formula & symmetry & system & method & remark & result \\
\hline
WAl$_5$ & P6$_3$22, hexagonal & - & WC & - & D(E) averaged from about 0.4 eV below to about 0.4 eV above E$_F$ 0.175 states/eV per atom \\
MgCdZn2O4 & P4/mmm & 2 + 2 superlattice & LDA & - & calculated electronic band gap 0.00 eV \\
BeFeCoSi & F$\bar{4}$3m, cubic & - & revPBE & doubtful & D(E) averaged from about 0.4 eV below to about 0.4 eV above E$_F$ 0.529 states/eV per atom \\
L10 NiPd & - & 1/1 SL & r²SCAN & doubtful: it includes the strain energy of another functional's geometry & enthalpy of formation 0.04 eV per atom \\
Pb$_2$CSn & P6$_3$mc, hexagonal & - & GGA-PBE & - & crystallographic density D$_x$ 8.542 g/cm3; mean distance to the closest neighbouring atom 2.503 Å; length of lattice vector a 3.654 Å; lattice constant c 18.33 Å; mean nearest-neighbour (NN) distance of tin for a coordination number of 4 3.444 Å \\
AuNiPdGe & P3m1, trigonal & - & GGA-PBEsol & - & enthalpy of formation 0.02 eV per atom \\
PdNiGe2 & Pmc21 & - & WC & - & D(E) averaged from about 0.4 eV below to about 0.4 eV above E$_F$ 0.285 states/eV per atom \\
Ga$_3$AsSb$_2$ & P3m1, trigonal & - & GGA-PBE & - & length of lattice vector a 4.292 Å; lattice constant c 10.50 Å; crystallographic density D$_x$ 5.229 g/cm3; mean distance to the closest neighbouring atom 2.588 Å; mean nearest-neighbour (NN) distance of gallium for a coordination number of 4 2.629 Å \\
HgZnTe2 & P3m1 & - & GGA-PBEsol & - & calculated electronic band gap 0.00 eV \\
Hg2MgZnS4 & P3m1 & 2 + 2 superlattice & HSE06@PBE & - & calculated electronic band gap 1.55 eV \\
NiAs-type CrTe & - & - & GGA-PBEsol & - & enthalpy of formation 0.05 eV per atom \\
FePtNi$_2$ & Pmm2, orthorhombic & - & AM05 & - & magnetic moment per atom 1.17 Bohr magnetons per atom \\
Pd$_3$CoS$_2$Te$_2$ & P3m1, trigonal & - & r²SCAN & - & average volume per atom 18.1 Å³/atom \\
GaS & - & sheet & HSE03 & - & calculated electronic band gap 3.15 eV \\
In$_2$Al$_2$P$_2$BiSb & Pc, monoclinic & 2/2 SL & GGA-PBE & - & enthalpy of formation -0.10 eV per atom \\
NbWS2Se2 & Pm & 2 + 2 superlattice & PBE+D3(BJ) & - & mean nearest-neighbour (NN) distance of tungsten for a coordination number of 6 2.485 Å; mean nearest-neighbour (NN) distance of niobium for a coordination number of 6 2.514 Å \\